[HSE06 on r2SCAN geometries] amorphous InGaZnO4 (a-InGaZnO4), O atom (bonded to 1 In, 1 Ga and 2 Zn; 3.54 Å from the defect) at interstitial H (charge -1; as H on metal; nearest metals Ga at 1.6 Å, Zn at 1.8 Å, Zn at 2.9 Å, Zn at 3.2 Å and Zn at 3.3 Å) (remark: such values missed their lab check; a learned potential made the glass; the structure isn't a minimum in HSE06; usually not the lowest form at this charge): ¹⁷O NMR quadrupolar coupling parameter C_Q = 2.61 MHz
[DFT (PBEsol)] the Σ13 (510)[001] symmetric tilt grain boundary in fcc Ag (remark: not checked against measurements): work of separation = 1.73 J/m^2
[r2SCAN meta-GGA] ZnSe, C substituting for Zn: unpaired electron number in the q = +2 state = 0.0, unpaired electron number in the q = +1 state = 1, unpaired electron number in the q = 0 state = 0.0, unpaired electron number in the q = -1 state = 1, unpaired electron number in the q = -2 state = 0.0, unpaired electron number in the q = -3 state = 1
[ωB97M-V/SMD//B3LYP-D4 with 12 explicit outer waters] [CoCl3(H2O)3]− in water, octahedral, S = 3/2: total IAO charge on the outer water molecules = -0.15 e
[RPBE-D3//r2SCAN+rVV10] Hf(NMe2)4 adsorbed on β-Si3N4(0001) with 6.0 OH and 6.0 NH per nm², coverage 0.67 per nm², reacted: HfC8H25N4 (with H from the surface, on O) (remark: not checked against measurements; the surface is metastable, as it has a lower form; other products may be lower): reactive chemisorption energy, gas-phase reference (negative = exothermic) = -1.88 eV
[r2SCAN meta-GGA] MoP (P-6m2), substrate-free layer, 3.02 nm thick, parallel to the (0001) plane, 19-layer slab, P-terminated on both sides (remark: not checked against measurements): energy per atom relative to the bulk crystal at 0 K (excess atoms referenced to black phosphorus) = 0.081 eV per atom, 0 K surface excess energy per nominal area with a black phosphorus reservoir for off-stoichiometric atoms = 1.36 J/m^2
[HSE06 hybrid DFT] CrB-type ZrAl (remark: not checked against measurements): G/A (ballistic) across (111) = 0.694 ×10¹⁵ S/m², ⟨G/A⟩ in the ballistic limit, averaged over all plane normals = 0.566 ×10¹⁵ S/m²
[RPBE-D3//r2SCAN+rVV10] GaCl3/Si(100)-(2×1)-H (one H bonded to each dimer atom), adsorbed without dissociation, 0.85/nm² (remark: not checked against measurements; counts from the monomer, though the vapour can be largely dimers; at best metastable, as a reacted form is lower in r2SCAN+rVV10): Ead (negative values indicate attraction to the surface) = -0.56 eV
[HSE06 hybrid DFT] HfZrO4 (Pc), F on O's site next to interstitial H, an ordered alloy, in its lowest form at each charge (remark: it may have changed its form; not checked against measurements): CTL (0/-2) referenced to the valence band edge, -2% in-plane biaxial strain on (001) = 5.116 eV
[ωB97M-V//ωB97X-D3(BJ)] gas-phase EI fragmentation Ni(OAc)2 + e⁻ → [OAc]⁺ (rearrangement ion) + Ni(OAc) + 2e⁻ (remark: not checked against measurements; a ground state's spin is unsure): thermodynamic threshold energy at 0 K = 11.82 eV
[r2SCAN meta-GGA] HfSi (Pnma), native Si interstitial (remark: not checked against measurements): pressure derivative of the migration enthalpy, ∂Hm/∂p, for hops along b = 6.0 Å3, Vineyard attempt frequency along b = 9.9 THz, absolute value of the imaginary vibrational frequency of the transition state for the hop along b = 3.6 THz
[HSE06 hybrid DFT] (Ca, Si)-codoped w-AlN with Ca on 4.17% and Si on 4.17% of cation sites, 0 GPa, Al44Ca2Si2N48 quasirandom supercell, single configuration: longitudinal acoustic velocity along c (open circuit) = 10.88 km s⁻¹